tetragonal FeIr₃ (space group P4/mmm), under biaxial strain of +2.25% in the (001) plane, other dimensions fixed | DFT (LDA) | total magnetic moment per atom: 0.00 μB per atom